First-principles data

Within r2SCAN+rVV10, a freestanding (100)-oriented film of rocksalt AlN (Fm-3m, 8 cation layers thick) (2×2 supercell, 2 HF adsorbed on each surface per 32 Å² cell) (remark: not checked against measurements; it may have no barrier to the lower form; only metastable) is found to have an out-of-plane distance between metal-ion layers 1 and 2, numbered from each free surface and averaged over the two of 2.074 Å, an out-of-plane distance between metal-ion layers 2 and 3, numbered from each free surface and averaged over the two of 2.013 Å, an out-of-plane distance between metal-ion layers 3 and 4, numbered from each free surface and averaged over the two of 2.017 Å and an out-of-plane distance between metal-ion layers 4 and 5, numbered from each free surface and averaged over the two of 2.017 Å.

Within r2SCAN+rVV10, a vacuum-separated ZrO2 (110) slab containing 8 cation planes and constructed from the non-centrosymmetric orthorhombic structure (space group Pca2_1) (polar axis along c, 3 O per surface replaced by 2 F each, per 37 Å² cell) (remark: not checked against measurements; it may have no barrier to the lower form; only metastable) is found to have an out-of-plane distance between metal-ion layers 1 and 2, numbered from each free surface and averaged over the two of 1.688 Å, an out-of-plane distance between metal-ion layers 2 and 3, numbered from each free surface and averaged over the two of 2.104 Å, an out-of-plane distance between metal-ion layers 3 and 4, numbered from each free surface and averaged over the two of 1.609 Å and an out-of-plane distance between metal-ion layers 4 and 5, numbered from each free surface and averaged over the two of 2.036 Å.

Within r2SCAN+rVV10, a vacuum-separated Hf0.5Zr0.5O2 (001) slab containing 3 cation planes and constructed from the non-centrosymmetric orthorhombic structure (space group Pca2_1) (polarization along c, alternating Hf and Zr planes, 1×2 supercell, 1 O²⁻ moved from the negative to the positive surface per 53 Å² cell) (remark: not checked against measurements; it may have no barrier to the lower form; only metastable) is found to have a d_1,2 (cation layers numbered from the P+ surface) of 2.534 Å and a d_2,3 (cation layers numbered from the P+ surface) of 2.505 Å.

Within r2SCAN+rVV10, an isolated (01-11)-oriented La2O3 film with 6 cation layers, taken from the hexagonal P-3m1 structure (indexing cell 3.9 × 3.9 × 6.1 Å, surface cell 2×1, NH3 coverage per face: 3 per 55 Å²) (remark: not checked against measurements) is found to have an out-of-plane distance between metal-ion layers 1 and 2, numbered from each free surface and averaged over the two of 2.945 Å, an out-of-plane distance between metal-ion layers 2 and 3, numbered from each free surface and averaged over the two of 3.018 Å and an out-of-plane distance between metal-ion layers 3 and 4, numbered from each free surface and averaged over the two of 2.952 Å.

a free-standing (110)-cut membrane of rutile-structured GeO2 (P42/mnm) comprising 4 cationic layers (2×1 supercell, 2 NH3 adsorbed on each surface per 36 Å² cell) was studied in r2SCAN+rVV10 (remark: not checked against measurements), where its out-of-plane distance between metal-ion layers 1 and 2, numbered from each free surface and averaged over the two equals 3.116 Å and its out-of-plane distance between metal-ion layers 2 and 3, numbered from each free surface and averaged over the two equals 3.112 Å.

Within r2SCAN+rVV10, a Pbcn HfO2 (011) slab in vacuum (3 cation layers) (pristine surface, indexed using lattice parameters 4.9, 5.7 and 5.2 Å) (remark: not checked against measurements; it may have no barrier to the lower form; only metastable) is found to have an out-of-plane distance between metal-ion layers 1 and 2, numbered from the termination with the higher vacuum level of 1.726 Å and an out-of-plane distance between metal-ion layers 2 and 3, numbered from the termination with the higher vacuum level of 1.775 Å.